Computed values

Cu4Hg2Si2Te7S [P1]
functional: PET-MAD-S 1.6+D3(BJ) (machine-learned potential)
K0: 53 GPa

Mg4La2PdPt [#38]
functional: SevenNet-l3i5 (machine-learned potential)
K0: 55 GPa

Ag16SiGe [#12]
functional: PET-OMat-S (machine-learned potential)
K0: 87 GPa

Sc4AsSe4 [#87]
functional: PET-OMAD-S (machine-learned potential)
K0: 64 GPa